Computed values

According to DD-r²SCAN, a nearest-neighbor $\mathrm{Ga_{Si}}$–$\mathrm{O_{i}}$ pair in 4H-silicon carbide (in its lowest form at each charge) (remark: the pair may not be bound; not checked against measurements) has a relaxation volume ΔV$_{rel}$ of the -1 charge state, Fermi energy at the valence band edge of 14.5 Å3, a ΔV$_{rel}$ (q = -1, E$_F$ = E$_C$) of 14.1 Å3, a strain derivative of the defect formation energy, dE_f/dε, for biaxial tension in the (001) plane, q = -1, E$_F$ at the VBM of -460 meV/%, a lowest slope of formation energy vs. tensile strain among defect orientations, uniaxial stress along [100], charge -1, Fermi level at the valence band maximum of -251 meV/% and a maximum strain derivative of the defect formation energy over orientations, uniaxial tension along [100], charge state -1, Fermi level at the VBM of -49 meV/%.

According to DD-r²SCAN, Mg on Al's site next to a vacancy of O in θ-Al2O3 (C2/m) (in its lowest form at each charge) (remark: not checked against measurements) has a relaxation volume ΔV$_{rel}$ of the -1 charge state, Fermi energy at the valence band edge of 2.5 Å3, a ΔV$_{rel}$ (q = -1, E$_F$ = E$_C$) of -4.8 Å3, a strain derivative of the defect formation energy, dE_f/dε, for biaxial tension in the (001) plane, q = -1, E$_F$ at the VBM of -27 meV/% and a strain derivative of the defect formation energy under uniaxial tension along [100], charge state -1, Fermi level at the VBM of -22 meV/%.